crystal & space group & case & experimental value & theory & remark & result \\
\hline
CuO$_{2}$Zn & - & (110)-oriented slab, thickness ≈ 8 Å, indexed as {110} in the underlying tetragonal cell & - & LDA & - & ionization potential 5.15 eV \\
GeS$_{2}$Sb$_{2}$Te$_{2}$ & R3m, no. 160 & atomically thin sheet, 1-layer slab & - & rev-vdW-DF2 & doubtful & electron affinity 5.02 eV \\
WCu & Cmme & (010) surface, 8.2 Å film & - & LDA & - & work function 4.82 eV \\
SeTeZn$_{2}$ & P$\bar{4}$m2, no. 115 & point defect Cl$_\text{Te}$, substituted fraction x = 1/8 & undoped ZnSe0.5Te0.5 (alloy, F-43m): band gap = 2.3 eV & PBE+D4 & - & calculated widest gap near the Fermi level 0.759 eV; calculated gap between filled and empty levels 0.000 eV \\
GeSiSn$_{2}$ & P3m1, no. 156 & - & - & PET-OMAD-S (machine-learned potential) & - & lowest optical phonon at the zone centre (negative if imaginary) 31.43 cm⁻¹ \\
CoFe$_{2}$Pd & P4/mmm, no. 123 & (1 1 0) slab, 7.8 Å thick & - & SevenNet-0 (machine-learned potential) & - & surface energy 1.46 J/m² \\
Al$_{6}$AsP$_{4}$Sb & Cm, no. 8 & point defect P$_\text{Al}^{0}$ (site 2 of 6), 36 atoms per supercell & - & PBEsol & - & mean outward shift of the defect site's first shell of neighbours 0.032 Å; largest shift of a host atom 0.203 Å \\
AlGaSb$_{2}$ & R3m, no. 160 & (11$\bar{2}$0) slab, 13.2 Å thick & - & PBEsol+D3 & - & ionization potential 4.57 eV \\
Ni$_{5}$Ti & F$\bar{4}$3m, no. 216 & point defect V$_\text{Ti}^{0}$, 24-atom supercell, Ni-rich conditions & - & LDA & - & formation energy 3.74 eV \\
O$_{8}$Si$_{3}$Sn & Cmmm, no. 65 & point defect V$_\text{Si}^{0}$ (site 2 of 2), 24-atom supercell, elemental reference states & - & MACE-MPA-0 (machine-learned potential) & - & formation energy 12.01 eV \\
wurtzite AlN & - & point defect N$_\text{i}^{0}$, 36 atoms per supercell & - & PBEsol & - & net spin moment of the cell 1 μB; largest spin moment on one atom 0.275 μB \\
KCu4S3 & P4/mmm & Se substituting for S (4-fold site), 1 in 12 & - & LDA & - & density of states within about 0.4 eV of the Fermi level 0.503 states/eV per atom \\